First-principles data

Q: What does DFT-HSE06 give for a (110)-oriented surface of tantalum molybdenum nitride Ta₂MoN₃ (space group Pmc2₁) (8.2-Å-thick slab)?
A: The work function is 3.7 eV.

Task: estimate the DFT-HSE06 result for a (110)-oriented surface of Mn₃Co intermetallic (space group Fm3̄m) (4.0-Å-thick slab).
Answer: work function 3.6 eV

Task: estimate the DFT-HSE06 result for a (001)-oriented surface of MoAl₂ intermetallic (space group Cmcm) (7.3-Å-thick slab).
Answer: work function 4.1 eV

Task: estimate the DFT-PBEsol result for a thin film exposing the (100) face of NbIr₂Cu intermetallic (approximately 8 Å in thickness, {110}-oriented with respect to the parent tetragonal axes).
Answer: work function 4.7 eV

Task: estimate the TM result for a thin film exposing the (101̄0) face of magnesium lanthanum palladium germanide MgLaPd₂Ge₂ (~8 Å thick, indexed on the ordered crystal's axes).
Answer: work function 4.5 eV

Task: estimate the DFT (LDA) result for a (001)-oriented surface of NiSbTe (space group P2₁3) (9.4-Å-thick slab).
Answer: work function 4.7 eV

Q: What does DFT-HSE06 give for a thin film exposing the (100) face of titanium tantalum silicide TiTaSi (approximately 11 Å thick, indexed in the ordered unit cell, with Hf on the outermost Ti sites)?
A: The work function is 4.0 eV.

Task: estimate the DFT-PBEsol result for a (110)-oriented surface of Mo₈Ru intermetallic (space group I4/mmm) (6.6-Å-thick slab).
Answer: work function 4.8 eV